When MgSb4O11(100) surface [C2] is calculated with r²SCAN, the surface energy is 1.5 J/m².

When Ti2AlN(20-21) surface [P63/mmc] is calculated with r²SCAN, the surface energy is 2.0 J/m².

We ran r²SCAN on the (105) surface of Sr3Hg2H4 [I4/mmm] and found that its surface energy is 0.5 J/m².

When HfTiNb2(110) surface [F-43m] is calculated with GGA-PBEsol, the surface energy is 2.0 J/m².

We ran r²SCAN on TiZn2Sn(221) surface [P4/mmm] and found that its surface energy is 1.1 J/m².

When ZnInF3(10-11) surface [P63/mmc] is calculated with r²SCAN, the surface energy is 0.3 J/m².

We ran r²SCAN on the (010) surface of Ca3Lu2Ta2Mo3O20 [C2/c] and found that its surface energy is 0.5 J/m².

When CsRbK2Pd2P4(001) surface [Amm2] is calculated with r2SCAN+rVV10, the surface energy is 0.4 J/m².

We ran r²SCAN on MgSc2O4(100) surface [Fd-3m] (remark: may be polar) and found that its surface energy is 2.0 J/m².

When the (102) surface of Fe5RuBe4Si6 [I4/mmm] (no spin) is calculated with r²SCAN, the surface energy is 2.3 J/m².

When the (510) surface of MgIn4ON4 [Cmc21] is calculated with r2SCAN+rVV10, the surface energy is 1.6 J/m².

We ran r2SCAN+rVV10 on Sb2PTe3I3(0001) surface [P31m] and found that its surface energy is 0.1 J/m².

We ran r²SCAN on KLuMo2O8(031) surface [Pbcn] and found that its surface energy is 0.4 J/m².

When CaCo2O4(110) surface [P2/m] (no spin) is calculated with r2SCAN+rVV10, the surface energy is 1.9 J/m².

When TiNbRu2(131) surface [Cmmm] is calculated with r²SCAN, the surface energy is 2.5 J/m².

When Mn3Co3GeSiP(21-31) surface [P-6] is calculated with r²SCAN, the surface energy is 1.8 J/m².

We ran r²SCAN on the (110) surface of Li2ZnGa [P-43m] and found that its surface energy is 0.9 J/m².

We ran r²SCAN on the (001) surface of Ti3InO [Cmcm] and found that its surface energy is 1.7 J/m².

We ran r2SCAN+rVV10 on the (110) surface of AgZn2InSe4 [I-4] and found that its surface energy is 0.8 J/m².

We ran r²SCAN on the (001) surface of GaSbTe [Pnma] and found that its surface energy is 0.0 J/m².

When Mg4Si6O6N6Te(210) surface [P-43m] is calculated with r²SCAN (remark: may be polar), the surface energy is 1.9 J/m².

We ran GGA-PBEsol on the (211) surface of Zr4Au2B [Fd-3m] and found that its surface energy is 1.9 J/m².

We ran r2SCAN+rVV10 on the (11-20) surface of CdZnTeSe [R3m] and found that its surface energy is 0.5 J/m².

When Ti2GaN(10-12) surface [P63/mmc] is calculated with GGA-PBEsol, the surface energy is 2.3 J/m².

We ran r²SCAN on LiPdF5(100) surface [C2/c] (remark: perhaps lowered by a distortion) and found that its surface energy is 0.3 J/m².

When Cs6CdTl6Pb6(02-21) surface [R-3] is calculated with r²SCAN, the surface energy is 0.2 J/m².

We ran r2SCAN+rVV10 on the (130) surface of CsLaCuTe3 [Cmcm] and found that its surface energy is 0.3 J/m².

We ran r²SCAN on the (110) surface of SbAs3O6 [P21] (remark: perhaps lowered by a distortion) and found that its surface energy is 0.4 J/m².

We ran r2SCAN+rVV10 on AuAsTe(111) surface [C2/c] and found that its surface energy is 0.5 J/m².

When Ba2Sn(10-11) surface [P63/mmc] is calculated with r²SCAN, the surface energy is 0.5 J/m².

When the (101) surface of YGe3 [Cmcm] is calculated with DFT-LDA, the surface energy is 1.2 J/m².

We ran r²SCAN on Li4AgAuSb2(201) surface [P-4m2] and found that its surface energy is 0.5 J/m².